At the HSE06 on r2SCAN geometries level, an O atom (bonded to 1 In, 1 Ga and 1 Zn; 3.24 Å from the defect) at interstitial H (charge +1; as a hydroxyl; nearest metals In at 2.3 Å, Zn at 2.4 Å, Zn at 2.4 Å, Ga at 2.7 Å and In at 2.8 Å) in amorphous InGaZnO₄ quenched at 3 K/ps (remark: such values missed their lab check; a learned potential made the glass; includes a lasting rearrangement of the glass) shows a C_Q(¹⁷O) of 5.86 MHz.